{"compound": "a free-standing (-101) film of 8 cation layers cut from monoclinic (P21/c) Hf0.5Zr0.5O2", "system": "Hf and Zr in alternate planes, at +1.5% biaxial strain, bare", "method": "one-shot HSE06 on r2SCAN+rVV10 orbitals and geometries", "remark": "this method missed its lab check; the k-mesh can miss a band edge", "ionization energy (IE) from the bulk VBM to the mean vacuum level of the two faces [eV]": 7.34}
{"compound": "Si", "system": "gold-antimony pair (AuSi–SbSi), net spin 2 μB at charge 0 and 1 μB at charge -1", "method": "DD-r2SCAN", "remark": "the spin is unsure; such barriers missed their lab check, and real ones can be far lower", "ΔE_b for e⁻ capture (Marcus), initial charge state 0 [eV]": 0.08, "Marcus barrier for hole capture in charge state -1 [eV]": 0.62}